Calculated properties

At the HSE06 level, a Ti-on-Hf substitution adjacent to a Mg-on-Hf substitution in baddeleyite-type HfO2 (net spin 0 μB at charge 0 and 1 μB at charge -1, in a metastable form at charge -1) (remark: one charge is never the lowest (negative U); the host also self-traps holes; such energies were too low in their lab check) shows a vertical emission energy for radiative hole capture at charge state -1 of 2.61 eV and a vertical optical transition energy for hole ionization at q = 0 of 4.84 eV. According to detailed balance with unit sticking on optB88-vdW//rev-vdW-DF2, AlCl2I adsorbed on Al-terminated NiAl(100) (remark: the same calculation in rev-vdW-DF2 missed its lab check on binding energies; some starts fell apart, so it may be short-lived) has a log10 of the thermal desorption rate constant k_des in s⁻¹ at 200 °C of -13.8, a log10 of the thermal desorption rate constant k_des in s⁻¹ at 300 °C of -8.4 and a log10 of the thermal desorption rate constant k_des in s⁻¹ at 400 °C of -4.7. At the HSE06 level, interstitial H near the interface of Al2O3 on Ge(001) (5.8 Å into the amorphous Al2O3 from interface 2, the lower (001) face of Ge against Al2O3, bonded to 1 O at charge +1, bonded to 2 Al at charge -1, Fermi level at the VBM of Ge, against H2 molecules) (remark: one site in one model; includes a wider rearrangement of the stack; not checked against measurements) shows a formation energy (q = +1) of -1.21 eV. According to r2SCAN, an In atom (bonded to 7 O; to 6 O without the defect; 4.00 Å from the defect) at interstitial H (charge -1; as H on metal; nearest metals Ga at 1.9 Å, In at 1.9 Å, Ga at 3.0 Å, Ga at 3.2 Å and Ga at 3.3 Å) in amorphous In-Ga-Zn-O (In:Ga:Zn = 2:3:1) (remark: such values missed their lab check, which had only other elements; a learned potential made the glass; usually not the lowest form at this charge) has a ¹¹⁵In NQCC (C_Q) of -147 MHz and an EFG asymmetry parameter η of 0.89. At the r2SCAN+rVV10 level, wurtzite GaN with 8.33% Mg and 8.33% Zr on the cation sublattice ((0001) film at -2% biaxial strain, one quasi-random Ga40Mg4Zr4N48 cell, lowest unconstrained path found for polarization reversal in 48 formula units) (remark: not checked against measurements) shows a barrier height for polarization switching of 111.8 meV per formula unit. According to PBEsol ΔSCF on r2SCAN+rVV10 geometries, an O atom (in C3H9O4Si; bonded to O and C) of the adsorbed product of the step O-SiHMe(OEt)* + O3 → O-SiH(OEt)(OOOMe)* (earlier: SiHMe(OEt)2 binds at O-H and loses OEt as EtOH) on hydroxylated α-cristobalite SiO2(101) (single silanols, 4.9 OH/nm²) (coverage 0.61 per nm²) (remark: its lab check passed, but had no case like this; the product may have lower forms; less sure, as electrons probably drifted into a level that the hole pulls down) has a BE(O 1s) relative to E_vac of the surface prior to adsorption (single-line experimental calibration) of 539.67 eV and an E_B(O 1s) − E_B(substrate O 1s) of 1.72 eV. According to optB88-vdW//rev-vdW-DF2, the reaction Ru(C6H6)(chd)* → Ru(C6H6)* + chd* on Al-terminated RuAl(100) precovered with 6.2 CH3 per nm² (1.61 nm² cell, chd: 1,3-cyclohexadiene) (remark: the same calculation in rev-vdW-DF2 missed its lab check on clean surfaces' barriers; the path may rise further; only an estimate, as no saddle converged; further bonds break past the saddle) has an activation energy (E_a) relative to the adsorbed reactant state of 4.57 eV and a transition-state energy referenced to the vapour-phase reactant of 3.58 eV. According to r2SCAN, an O atom (bonded to 2 In and 1 Ga; 3.86 Å from the defect) at an O vacancy (charge +2; the missing O was bonded to 4 In; nearest metals In at 2.2 Å, In at 2.4 Å, In at 2.5 Å, In at 2.5 Å and In at 3.0 Å) in amorphous In-Ga-Zn-O (In:Ga:Zn = 3:2:1) (remark: such values missed their lab check; a learned potential made the glass) has a NQCC C_Q for ¹⁷O of 4.86 MHz and an EFG asymmetry parameter η of 0.17. According to r2SCAN, a Cu-on-Ga substitution adjacent to a B-on-Ga substitution in GaAs (charge -1, Cs symmetry, local vibrational mode: the 3rd highest of 3) has a proportion of the vibrational mode's kinetic energy localised on the boron of the defect of 0.94, a KE(As)/KE(mode) for As at 2.19 Å from defect B (higher ratio of 2 such atoms) of 0.02, a KE(As)/KE(mode) for As at 2.19 Å from defect B (lower ratio of 2 such atoms) of 0.02 and a displacement angle θ relative to ⟨110⟩ (defect B) of 2 degrees. According to LDA, rutile TiO2 with 1 Al for Ti and 1 interstitial H in 8 formula units (lowest arrangement found, (101) film clamped to the lattice of RuO2, space group P1, the ideal rutile cell's axes) (remark: not checked against measurements; for one orientation of the dopants; the film keeps a shear from its dopants' order; undoped rutile TiO2 comes out much too soft; includes local shifts around the defects) has a point-charge polarization with formal ionic charges of 7.4 μC cm⁻². According to r2SCAN ΔSCF on r2SCAN+rVV10 geometries, a C atom (bonded to H, N and C; one of 2 alike) of intact adsorbed pyridine on bare bixbyite In2O3(111) (coverage 0.56 per nm²) (remark: not checked against measurements) has an initial-state part of the C 1s shift (relative to C bonded to H, N and C in gaseous pyridine) of 1.47 eV. At the r2SCAN level, Ti diffusion along the coincidence interface of Cu(111) with Ru(0001) (matched at 13:12 surface cells, rotated by 16.1°, Ru strained by -2.7% and -2.7%) (remark: this method missed its lab check; an idealized interface) shows an activation enthalpy of diffusion in the [-101] direction, including any defect formation enthalpy of 1.58 eV, an activation enthalpy of diffusion in the [1-21] direction, including any defect formation enthalpy of 1.58 eV, a minimum activation energy over directions, referenced to bulk diffusion of -0.29 eV and a lowest grain-boundary diffusion activation energy relative to bulk, including the segregation energy of -1.28 eV. According to HSE06, an O-site vacancy adjacent to a Sc-on-Mg substitution in MgO (in its lowest form at each charge) (remark: the pair may not be bound; the supercell may bias an open shell's anisotropy; not checked against measurements) has a (dE_f/dε_∥)_min over orientations, (001) biaxial strain, tension positive, q = +2, E_F = E_VBM of -125 meV/%, an upper bound over defect orientations of the formation energy change per unit tensile biaxial strain in the (001) plane, charge +2, Fermi level at VBM of -116 meV/%, a lowest slope of formation energy vs. tensile strain among defect orientations, uniaxial stress along [110], charge +2, Fermi level at the valence band maximum of -60 meV/% and a strain coefficient of the formation energy (tension positive) for uniaxial loading along [110] with free lateral relaxation, most positive over orientations, charge +2, Fermi level at E_V of -56 meV/%. At the harmonic transition-state theory on r2SCAN+rVV10//rev-vdW-DF2 level, the reaction SiH2OC(CH3)(CHC(CH3)(O))* → SiHOC(CH3)(CHC(CH3)(O))* + H* on Pt(111) (remark: the same calculation in rev-vdW-DF2 missed its lab check on barriers; the saddle is mainly another motion than the bond's breaking) shows a log₁₀ of the forward rate constant k_f (s⁻¹) at 200 °C of 12.5, a log₁₀ of the forward rate constant k_f (s⁻¹) at 300 °C of 12.6, a log₁₀ of the forward rate constant k_f (s⁻¹) at 400 °C of 12.6 and a base-10 logarithm of the per-site reverse rate constant in s⁻¹ at 300 °C and unit coverages of 0.8. At the r2SCAN+rVV10 level, the etch step CH3F(g) → CH3 (on 1 As) + F (on 1 Ga) (CH3F breaking its C-F bond) on bare In0.5Ga0.5As(110) (1.46 nm² cell) (remark: the alloy is an ordered stand-in) shows a scissile F–C bond length in the transition structure of 1.81 Å and a ν_imag(TS) (lower bound) of 484 1/cm. According to PBE0-D3(BJ)/SMD//B3LYP-D4, the aqueous cleavage of the Si-As bond of SiH2(OH)-AsH2 (a cluster model of arsenic-doped silicon) by water (helped by H3PO4) (3 further explicit waters, etchant at 1 mol/L, direct path with no adduct) (remark: this method missed its lab check; the change with temperature is unreliable) has a log₁₀(k_TST/s⁻¹) per bond (80 °C, [etchant] = 1 M) of 1.3 and a log₁₀(k_TST/s⁻¹) per bond (160 °C, [etchant] = 1 M) of 1.7. At the DD-r2SCAN level, a Pb-on-Zn substitution in cubic ZnS (in its lowest form at each charge) (remark: not checked against measurements) shows a relaxation volume for q = +1, E_F at the VBM of 22.0 Å^3, an Ω_rel for q = +1 with E_F at the conduction-band minimum of 31.8 Å^3, a rate of change of the formation energy with equibiaxial tensile strain in (001), charge +1, Fermi level at the top of the valence band of -88 meV/% and a dE^f/dε under [110] uniaxial tension, charge state +1, E_F = E_V of -45 meV/%. According to ωB97M-V//ωB97X-D3(BJ), the gas-phase dissociation Co(tBu-dad)2 → Co(tBu-dad) + tBu-dad (tBu-dad: 1,4-di-tert-butyl-1,4-diazabutadiene) (remark: not checked against measurements; spin-contaminated; a ground state's spin is unsure) has a bond dissociation energy (BDE) at 0 K of 3.41 eV. According to r2SCAN, an In atom (bonded to 5 O at 2.08 to 2.22 Å) in amorphous In-Ga-O with In:Ga = 1:1 (defect-free, quenched sample 6) (remark: such values missed their lab check, which had only other elements; a learned potential made the glass) has a ¹¹⁵In NQCC (C_Q) of -114 MHz and an EFG asymmetry parameter η of 0.15. At the level of a mean-field microkinetic model on r2SCAN+rVV10//rev-vdW-DF2 (worse than guessing on published processes), thermal-mode ALD of Ni2Al3, step 1 Ni(CO)4, step 2 Al(CH3)3, on the Al-terminated Ni2Al3(10-11) growth surface (doses: 10 Pa for 2 s then 100 Pa for 10 s, with 5 s purges) (remark: this model missed its lab check; growth from the precursor alone may be false; the model has no sink for the precursor's carbon, so any that stays limits growth; saturation is unsure, as dense layers rebuild the surface; no growth of Ni2Al3, with solid C favoured; that may be false, as this functional puts deposition too far uphill; the co-reactant alone keeps depositing its own metal) shows a net Al growth per cycle at 300 °C of 0.77 atoms/nm² and a net Ni growth per cycle at 300 °C of 0.00 atoms/nm². At the PBEsol on HSE06 geometries level, a Sb-on-Hf substitution in ordered Hf0.5Zr0.5O2 [Pc, monoclinic] (polar orthorhombic phase, Hf and Zr in alternate (001) planes, charge 0, spin 1/2, about C1 symmetry, nucleus: O with 1 Hf at 2.06 Å and 2 Zr at 2.06 to 2.18 Å, 2.59 Å from the atom with the most spin) (remark: this charge is never the stable one) shows a Fermi contact hyperfine coupling a_iso of ¹⁷O of -25.5 MHz, an anisotropic part b of the ¹⁷O hyperfine interaction (A∥ = a_iso + 2b) of -5.05 MHz, a C_Q(¹⁷O) of -1.44 MHz and a ∫(ρ↑ − ρ↓) dV over the atom's Voronoi cell of 0.044 electrons. According to PW6B95-D3(BJ)//ωB97X-D3(BJ), the reactant complex (RC) for the ligand-exchange reaction SnCl2 + SiH2Cl2 → SnHCl + SiHCl3 in the gas phase (singlet) (remark: not checked against measurements) has a 298 K enthalpy referenced to the isolated reactants of -29.4 kJ mol⁻¹. At the transition-state theory with Eckart tunneling on PW6B95-D3(BJ)//ωB97X-D3(BJ) level, the gas-phase ligand exchange Cu(acac)2 + Si2H6 → CuH(acac) + CH3C(O)CHC(CH3)OSiH2SiH3 (acac: acetylacetonate) (remark: not checked against measurements; a lower saddle may exist) shows a log10 of the bimolecular rate constant in cm³/(molecule·s) at 100 °C (high-pressure limit) of -25.4, a log10 of the bimolecular rate constant in cm³/(molecule·s) at 200 °C (high-pressure limit) of -23.2, a log10 of the bimolecular rate constant in cm³/(molecule·s) at 300 °C (high-pressure limit) of -21.8 and a log10 of the bimolecular rate constant in cm³/(molecule·s) at 400 °C (high-pressure limit) of -20.7. According to ωB97M-V//r2SCAN+rVV10, the reaction O-H* + Ti(OiPr)4 → O-Ti(OiPr)3* + iPrOH (first ligand exchange) on hydroxylated anatase TiO2(001), with 4.7 terminal OH per nm² (1.28 nm² cell) (remark: r2SCAN+rVV10 missed its lab check on barriers; a barrierless path may exist; a lower path may exist; the path ends above the lowest product, and the step's own rise may be far lower) has an effective energy barrier including the desorption step (largest climb from any state to any later state) of 0.97 eV.